{"formula": "beta-Ga2O3", "sg": "C2/m", "case": "complex formed by a substitutional C impurity at the O site and a substitutional C impurity at the O site, charge +1, spin 1/2, on the O site with 3 Ga at a mean 1.91 Å and the O site with 3 Ga at a mean 1.91 Å, about Ci symmetry, nucleus: Ga with 3 O at 1.81 to 1.87 Å and 1 C at 1.97 Å, 1.97 Å from the atom with the most spin, mean of 2 alike", "xc": "r2SCAN on HSE06 geometries", "remark": "the isotropic part lacks core polarization; in a test radical the isotropic part was over 25% off the all-electron value", "isotropic hyperfine parameter a(⁶⁹Ga) [MHz]": 706, "dipolar hyperfine coupling T(⁶⁹Ga) (A∥ = A_iso + 2T) [MHz]": 35.3}
{"formula": "hexagonal GaN", "case": "complex formed by a substitutional As impurity at the N site and a substitutional B impurity at the Ga site, charge +1, spin 1/2, about Cs symmetry, nucleus: Ga with 4 N at 1.93 to 2.01 Å, 4.77 Å from the atom with the most spin, mean of 2 alike", "xc": "PBEsol on HSE06 geometries", "remark": "the isotropic part lacks core polarization", "isotropic hyperfine parameter a(⁶⁹Ga) [MHz]": 21.6, "dipolar hyperfine coupling T(⁶⁹Ga) (A∥ = A_iso + 2T) [MHz]": 6.97}